First-principles data

Pb2Te2Se (space group Cmcm, No. 63) was studied in SG4, where its theoretical bandgap energy equals 0.00 eV.

Ca2TiSe4 (space group Cmmm, No. 65) was studied in HSEsol, where its threshold energy for strong absorption (10 per micrometer) equals 1.849 eV, its reflectance R at λ = 589 nm equals 28.12 %, its refractive index at 589 nm equals 3.095, its optical constant k at λ = 589 nm equals 0.674, its refractive index at 193 nm equals 2.211 and its optical constant k at λ = 193 nm equals 1.411.

titanium diselenide (space group R-3m, No. 166) (+1.6% biaxial strain in the (0001) plane) was studied in r2SCAN+D3(BJ), where its mean carrier speed at the Fermi energy equals 3.055 10⁵ m/s, its energy relative to the unstrained structure equals 4.614 meV/atom and its average in-plane stress (tensile positive) equals 2.145 GPa.

Al3S4 (space group Cmmm, No. 65) was studied in HSE, where its density of states within about 0.2 eV of the Fermi energy equals 0.117 states/eV per atom.

Ti8AgPdZn2 (space group I4/mmm, No. 139) (+1% uniaxial strain along [001], other dimensions held) was studied in PET-MAD-S 1.6 (machine-learned potential) (remark: doubtful: it relaxed to a cell whose proportions differ from the given one's by over 8%), where its energy relative to the unstrained structure equals 0.712 meV/atom and its uniaxial stress (tension positive) equals 1.300 GPa.

Ca2BiInS5 (space group Cmc21, No. 36) (at 4 GPa) was studied in GGA-PBEsol, where its directional harmonic mean hole mass ⟨1/m_h*⟩⁻¹ equals 0.673 m_0.

In the lab, unstrained MgSiO3 (clinoenstatite, P21/c) shows a refractive index of 1.654 (at 589 nm). MgSiO3 post-perovskite (space group Cmcm) (-1% biaxial strain in the (001) plane) was studied in SCAN+rVV10, where its reflectance R at λ = 589 nm equals 7.602 %, its refractive index at 589 nm equals 1.761, its optical constant k at λ = 589 nm equals 0.000, its refractive index at 193 nm equals 1.968 and its optical constant k at λ = 193 nm equals 0.042.

Within AM05, ScMnPt4 (space group F-43m, No. 216) is found to have a magnetic moment of 0.77 μB/atom.

Zr6PtSe2 (space group P-62m, No. 189) was studied in r2SCAN+rVV10, where its density of states within about 0.2 eV of the Fermi energy equals 0.449 states/eV per atom.

UPtCu4 (space group F-43m, No. 216) was studied in GGA-PBEsol, where its longitudinal wave speed c_L in a polycrystal equals 4.562 km s⁻¹, its transverse sound velocity v_t of the polycrystalline aggregate equals 2.312 km s⁻¹ and its θ_D from elastic constants equals 321.2 K.

Within HSE, CaFeNiSi2 (space group F222, No. 22) (remark: doubtful: it includes the strain energy of another functional's geometry) is found to have a ΔE relative to the I-4m2 configuration of 1.861 meV/atom.

Within TASK, AuNa2AsS4 (space group Pmn21, No. 31) is found to have an average electron effective mass of 0.61 m_0.